Calculated properties

r2SCAN+rVV10 predicts that La<sub>4</sub>Si<sub>11</sub>As<sub>16</sub> [Pmn2<sub>1</sub>, #31] (NSP calculation) has a ΔE<sub>f</sub> of -0.51 eV atom⁻¹.
r2SCAN+U gives LaMnHfO<sub>5</sub> [Cc, #9] a ΔE<sub>f</sub> of -3.28 eV atom⁻¹.
r2SCAN meta-GGA gives Ir<sub>2</sub>NbGa [I4/mmm, #139] a ΔE<sub>f</sub> of -0.62 eV atom⁻¹.
r2SCAN meta-GGA predicts that Hf<sub>2</sub>FeAl<sub>3</sub> [P6<sub>3</sub>/mmc, #194] has a ΔE<sub>f</sub> of -0.47 eV atom⁻¹.
r2SCAN meta-GGA predicts that Mn<sub>2</sub>TcO<sub>6</sub> [P-31m, #162] has a ΔE<sub>f</sub> of -1.90 eV atom⁻¹.
r2SCAN meta-GGA gives ZrVGe<sub>2</sub> [Pnnm, #58] a ΔE<sub>f</sub> of -0.62 eV atom⁻¹.
HSEsol gives Na4Li7Cu3SnTe9 [C2221] a ΔE<sub>f</sub> of -0.81 eV atom⁻¹.
r2SCAN meta-GGA gives Sc<sub>6</sub>MnNi [Pnma, #62] a ΔE<sub>f</sub> of -0.10 eV atom⁻¹.
r2SCAN+rVV10 predicts that YbSiBr<sub>6</sub> [P-1, #2] has a ΔE<sub>f</sub> of -1.40 eV atom⁻¹.
r2SCAN meta-GGA gives Y<sub>4</sub>MnN<sub>5</sub> [P3m1, #156] a ΔE<sub>f</sub> of -1.66 eV atom⁻¹.
r2SCAN meta-GGA gives Zn3AlCrN4 [R3m] a ΔE<sub>f</sub> of -0.38 eV atom⁻¹.
r2SCAN+U predicts that Ra<sub>3</sub>Fe<sub>4</sub>O<sub>9</sub> [Im-3, #204] has a ΔE<sub>f</sub> of -2.13 eV atom⁻¹.
r2SCAN+rVV10 gives CuNbO<sub>2</sub>(CO<sub>3</sub>) [Pccn, #56] a ΔE<sub>f</sub> of -1.87 eV atom⁻¹.
r2SCAN meta-GGA gives SrTi<sub>2</sub>H<sub>6</sub> [P2<sub>1</sub>/c, #14] a ΔE<sub>f</sub> of -0.53 eV atom⁻¹.
r2SCAN meta-GGA predicts that Mo<sub>2</sub>MnRu<sub>3</sub>Al<sub>2</sub> [Pn-3m, #224] has a ΔE<sub>f</sub> of -0.31 eV atom⁻¹.
r2SCAN+U gives MgMoO<sub>3</sub> [Pnma, #62] a ΔE<sub>f</sub> of -2.37 eV atom⁻¹.
r2SCAN meta-GGA predicts that Ba4Be4Si19 [R3c] has a ΔE<sub>f</sub> of -0.20 eV atom⁻¹.
r2SCAN+U predicts that Li<sub>2</sub>Mg<sub>6</sub>FeGaO<sub>8</sub>(CO<sub>3</sub>)<sub>2</sub> [Pc, #7] has a ΔE<sub>f</sub> of -2.37 eV atom⁻¹.
r2SCAN meta-GGA gives ScRuSn<sub>2</sub> [Cmce, #64] a ΔE<sub>f</sub> of -0.35 eV atom⁻¹.
r2SCAN meta-GGA gives HfV2Co [R3m] a ΔE<sub>f</sub> of -0.15 eV atom⁻¹.
r2SCAN meta-GGA gives SrCaAu<sub>2</sub>As<sub>2</sub> [P-3m1, #164] a ΔE<sub>f</sub> of -1.03 eV atom⁻¹.
r2SCAN meta-GGA predicts that InNb<sub>3</sub>O<sub>6</sub> [Immm, #71] has a ΔE<sub>f</sub> of -2.39 eV atom⁻¹.
r2SCANh predicts that MnCoAs [F-43m, #216] has a ΔE<sub>f</sub> of -0.19 eV atom⁻¹.
r2SCAN+rVV10 predicts that CaCdSnGeTe<sub>4</sub> [Pmmm, #47] has a ΔE<sub>f</sub> of -0.62 eV atom⁻¹.